compound, space group, system, experiment, functional, remark, result
Ti2Co5NiAl4, I4/mmm, "under uniaxial strain of +1.5% in the [001] direction, other dimensions fixed", -, HISS, -, calculated band-gap energy 0.00 eV
HfZrAg8, C2/m, +1.2% [100] uniaxial strain, -, EV93, -, electronic DOS in a window of about ±0.2 eV centered on the Fermi energy 0.448 states/eV per atom
Ti2WB2, P4/mbm, -, -, PET-MAD-S 1.6 (machine-learned potential), -, modulus of rigidity (Hill average) 152.4 GPa; Young's modulus (Voigt–Reuss–Hill average) 367.1 GPa; c11 425.8 GPa; c12 100.3 GPa; c13 110.4 GPa; c33 368.5 GPa
HgZnSe2, Cm, -0.75% uniaxial strain along [11-20], -, hybrid DFT (HSE06), -, calculated band-gap energy 0.72 eV
Fe7Si, I4/mmm, -, -, SCAN+rVV10, -, electronic DOS in a window of about ±0.2 eV centered on the Fermi energy 0.669 states/eV per atom; spin polarization ratio near the Fermi energy -44.89 %; maximum spin magnetic moment on a single atom 2.501 μB
Sc5Cu4Al, P4/mmm, +1.5% uniaxial strain along [100], -, DFT (r2SCAN), -, c-axis lattice parameter 16.53 Å; mass per unit volume 4.792 g cm⁻³; mean nearest-neighbour (NN) spacing 2.810 Å; d_min(Cu–first shell) 2.780 Å; maximum distance from Cu to its first-shell neighbors 2.835 Å; average lateral strain -0.532 %
Mo16AgAu, C2/m, +1.6% uniaxial strain along [100], -, DFT (r2SCAN), -, electronic DOS in a window of about ±0.4 eV centered on the Fermi energy 0.816 states/eV per atom; total energy per atom referenced to zero strain 1.736 meV atom⁻¹; uniaxial stress (tension positive) 2.143 GPa
Be5Fe, F-43m, "under uniaxial strain of +3% in the [001] direction, other dimensions fixed", -, DFT (LDA), -, total energy per atom referenced to zero strain 6.110 meV atom⁻¹; uniaxial stress (tension positive) 8.530 GPa
PbTi2SnO6, Amm2, -, -, DFT (PBEsol), -, cell volume per atom 13.0 Å^3/atom
C18H4Br4N4S4, P-1, external pressure of 2 GPa, -, HSEsol, doubtful, harmonic mean of the directional hole effective masses 1.315 m0
Au4Ag3CdIn, P-1, "P-1-ordered, unlike-pair fraction 100%", -, DFT (PBEsol), -, E_f -0.13 eV per atom
tungsten monocarbide, P213, -, "WC (simple hexagonal, P-6m2): formation enthalpy -37.5 kJ/mol (298 K)", hybrid DFT (HSE06), doubtful: it includes the strain energy of another functional's geometry, E_f 0.84 eV per atom